Computed values

Crystal & Symmetry & Case & Method & Remark & Total net spin on lanthanum atoms [electrons] & Total net spin on oxygen atoms [electrons] & Total net spin on silicon atoms [electrons] \\
\hline
hexagonal La2O3 & P-3m1 & Si on La's site next to a vacancy of O, charge 0, spin 1/2, on the O site with 4 La at a mean 2.39 Å, about Cs symmetry & HSE06 & this charge is never the stable one & 0.62 & 0.36 & 0.02 \\